DFT results

Crystal & Symmetry & Case & Functional & Result \\
\hline
BiMnO$_4$ & - & (110)-cut slab, thickness: approx. 8 Å, indexing: ordered cell & HSE06 & calculated band gap 0.00 eV \\
Zr3B4 & Immm & (100) surface, 8.0 Å film & r²SCAN+rVV10 & surface energy 3.14 J/m2 \\